| Crystal | Symmetry | Functional | Result |
|---|---|---|---|
| CsRbMgPb | Ama2 | r2SCAN | quadrupole coupling size (Rb) 7.62 MHz; highest NQR line (Rb) 3.86 MHz; field gradient Vzz (Mg) -3.70 ×10²¹ V/m²; field gradient's asymmetry (Mg) 0.13; quadrupole coupling size (Mg) 17.8 MHz; highest NQR line (Mg) 5.33 MHz |
| Hf4MnZn3 | P4/mmm | r2SCAN | absorption of a small sphere in water (400 to 700 nm) 11 μm²/μm³; absorption of a small sphere in water (700 to 1350 nm) 3.8 μm²/μm³ |
| ZrMoSi | Pnma | r2SCAN | interband ε2 (3 eV) 20; interband ε2 (5 eV) 9.7 |
| C12H8FeMoN2O4 | P21/m | r2SCAN+rVV10 | hole mass (along b) 1.9 m_e; hole mass (at 13° from [101]) 7.8 m_e; hole mass (at 3° from [10−1]) 35 m_e |
| NbPd2Pt9 | P4/mmm | r2SCAN | quadrupole coupling size (Pd) 26.6 MHz; highest NQR line (Pd) 7.97 MHz |
| AuY5Se4 | I4/m, no. 87 | r2SCAN | volume 25 Å³/atom |
| MnCo2CuN | P4/mmm | r2SCAN | formation energy -0.1 eV/atom |
| Ba3In2PuO9 | P-3m1 | r2SCAN+U | electrons per atom (filled shells, Pu 6d) 1.8; band centre from the valence band top (filled shells, Pu 6d) -3.54 eV; electrons per atom (filled shells, Pu 5f) 4.7; band centre from the valence band top (filled shells, Pu 5f) -2.14 eV; electrons per atom (filled shells, O 2p) 4.9; band centre from the valence band top (filled shells, O 2p) -2.07 eV |
| Pd6RhFe | P4/mmm, no. 123 | r2SCAN | mean Bader basin volume (Fe) 10.7 Å³; mean Bader basin volume (Rh) 15.0 Å³; mean Bader basin volume (Pd) 15.2 Å³ |
| PuPaMg2O8 | Cmmm, no. 65 | r2SCAN shifted to the HSE06 gap | refractive index at long wavelengths 2.20; electronic permittivity 4.84; refractive index at 589 nm 2.34; birefringence at long wavelengths 0.315; birefringence at 589 nm 0.396; onset of direct absorption at 1 per μm 2.44 eV |
| Ba4SI4 | C2/m | r2SCAN+rVV10 | resistivity times mean free path along worst axis 104 ×10⁻¹⁶ Ω m² |
| SnGaAu2La | P4/nmm, no. 129 | r2SCAN | states at Fermi level with spin-orbit coupling 0.35 per eV per atom |
| GaHg2AgTe4 | I-42m, no. 121 | r2SCAN+rVV10 | nearest neighbours (Ga–Te) 2.63 Å; nearest neighbours (Ag–Te) 2.78 Å; nearest neighbours (Hg–Te) 2.82 Å |
| CeTlK2Cl6 | P21/c, no. 14 | r2SCAN+U | volume 33 Å³/atom |
| CrYBr6 | C2, no. 5 | r2SCAN+U+rVV10 | site moments (Cr) 2.91 μB |
| Na2CaPuSe4 | P2/m | r2SCAN+rVV10 | distance to the next valence band of its spin 0.04 eV |
| SnTiLi4O6 | C2, no. 5 | r2SCAN shifted to the HSE06 gap | onset of direct absorption at 1 per μm 5.11 eV; theoretical onset above band gap 0.16 eV; onset of direct absorption at 10 per μm 5.17 eV; direct absorption at 589 nm 0.00 per μm; efficiency of an ideal solar cell 0.5 μm thick by direct absorption 0.0 % |
| EuAsO2Cl | P21/m, no. 11 | r2SCAN shifted to the HSE06 gap | refractive index at long wavelengths 1.97; electronic permittivity 3.87; refractive index at 589 nm 2.12; birefringence at long wavelengths 0.175; birefringence at 589 nm 0.252; onset of direct absorption at 1 per μm 2.43 eV |
| GaFe4Y4 | C2/m, no. 12 | r2SCAN | electrons per atom (filled shells, Ga 4p) 2.7; band centre from the Fermi level (filled shells, Ga 4p) -2.35 eV |
| OsSr3K3O8 | R-3m, no. 166 | HSE06 | theoretical band gap 1.2 eV |
| C12H8IN3 | P-1, no. 2 | r2SCAN+rVV10 | field gradient Vzz (I) -104 ×10²¹ V/m²; field gradient's asymmetry (I) 0.41; quadrupole coupling size (I) 1735 MHz; highest NQR line (I) 505 MHz |
| KBiMgBr6 | P312 | r2SCAN shifted to the HSE06 gap+SOC | refractive index at 589 nm (across c) 2.15; refractive index at 589 nm (along c) 2.06 |
| SnPbO4 | Cmmm, no. 65 | r2SCAN | electron effective mass 0.14 m_e |
| K-phase YSiO2N | C2/c, no. 15 | r2SCAN shifted to the HSE06 gap | refractive index at long wavelengths 1.85; electronic permittivity 3.44; refractive index at 589 nm 1.88; birefringence at long wavelengths 0.079; birefringence at 589 nm 0.085; Abbe number 49 |